Q: What does r2SCAN give for intermetallic Yb2Tl in Pnma?
A: The ρ is 10.37 g/cm³, the formation energy with respect to competing phases is -44 meV per atom, the cohesive energy of the solid is 2.48 eV/atom and the N(EF) is 1.45 per eV per atom.

Q: What does r2SCAN+rVV10 give for the lanthanum magnesium oxide La2MgO4 in Cmce?
A: The V/N is 14 Å3/atom.

Q: What does r2SCAN give for the potassium phosphide K2P3 in Fmmm?
A: The V/N is 29 Å3/atom.

As measured, Cu2ZnGeS4 (orthorhombic, Pmn21) has a density of 4.37 g/cm³ (experimental density).
Q: What does r2SCAN+rVV10 give for kesterite Cu2ZnGeS4 in I-4?
A: The ρ is 4.46 g/cm³, the formation energy with respect to competing phases is -7 meV per atom and the cohesive energy of the solid is 3.86 eV/atom.

Q: What does HSE06 give for the barium iodide BaI4 in Cmcm?
A: The computed smallest direct band-gap energy Eg,dir is 2.13 eV.

Q: What does r2SCAN give for BLi2O3Tl in Pmmn?
A: The V/N is 11 Å3/atom.

Task: estimate the r2SCAN result for the magnesium iridium germanide Mg2Ir3Ge in P63/mmc.
Answer: E_f -0.4 eV/atom

Task: estimate the r2SCAN+rVV10, from the optical spectrum result for the yttrium carbide YC in C2/m.
Answer: plasma frequency of the Drude term 2.97 eV

Q: What does r2SCAN+D4 give for the zirconium titanium telluride Zr2TiTe2 in I4/mmm?
A: The largest atomic magnetic moment is 1.31 μ_B, the magnetisation μ0M is 0.00 T, the absolute spin polarisation at the Fermi level is 0.0 % and the lowest energy among non-FM spin configurations, referenced to FM is -154 meV per magnetic atom.

Q: What does r2SCAN+rVV10 give for GeOsSe in P21/c?
A: The magnetization M is 0.0 μB/atom.

Q: What does r2SCAN give for Cu2SiTe3 in Cc?
A: The magnetization M is 0.0 μB/atom.

Task: estimate the HSE06 result for H3N in P63/mmc.
Answer: computed bandgap 4.2 eV

Q: What does PBEsol give for intermetallic TiMoRe in P-3m1 (wavelength: 633, thickness: 10)?
A: The minimum plasma energy over polarizations is 6.13 eV, the median-to-maximum ratio of the plasma frequencies along the three principal axes is 1, the R at 633 nm is 62 %, the negative of the ratio of the real to the imaginary part of the permittivity at 633 nm is 0.05, the L* value is 82 and the color coordinate a* is 0.00.

Task: estimate the r2SCAN+rVV10 result for PbAu2(CN)4 in I4/mmm.
Answer: ρ 6.18 g/cm³, formation energy with respect to competing phases 363 meV per atom and cohesive energy of the solid 5.19 eV/atom

As measured, AsMn (P63/mmc) has a formation enthalpy of -13.7 kcal/mol (298 K).
Task: estimate the PBE result for hexagonal AsMn.
Answer: E_f -0.2 eV/atom

In the lab, Cr2O3 (eskolaite, R-3c) shows a density of 5.21 g/cm³ (298 K).
Task: estimate the r2SCAN+U result for the chromium oxide Cr2O3 in Ia-3.
Answer: ρ 5.03 g/cm³